Formula; System; Functional; Remark; Stable net charge throughout the forbidden gap of the 4H polytype of SiC [e]
an O vacancy near the interface of SiO2 on the polar faces of 4H-SiC (model 3); 4.4 Å into the amorphous SiO2 from interface 2, the C face, (000-1), of 4H-SiC against SiO2, at a site bonded to 2 Si; TASK; "one site in one model; shallow levels aren't counted"; 0.00